Simulation summary

DFT-PBE predicts that the (0001) β-trigermanium tetranitride surface (P6_3/m, no. 176) (slab thickness = 4.6 Å) has an ionization energy of 5.97 eV.

PBE+D3(BJ) gives In2AlPSb2 (Cm, no. 8) a hole mass (harmonic mean over directions) of 0.083 m_e.

DFT-PBE gives the (111) CaF2-type nickel disilicide surface (slab thickness = 9.4 Å) a surface energy of 1.00 J/m².

PBE+D3 gives In3GaSe2TeS (P31m) an electron effective mass of 0.09 electron masses.